| compound | case | method | remark | ¹⁷O NMR quadrupolar coupling parameter C_Q [MHz] |
|---|---|---|---|---|
| amorphous InGaZnO4 of low density (4.75 g/cm³) | O atom (bonded to 2 In and 1 Ga at 1.82 to 2.24 Å), defect-free, quenched sample 7 | HSE06 on r2SCAN geometries | such values missed their lab check; a learned potential made the glass; the sign means little, as η is near 1 | -5.53 |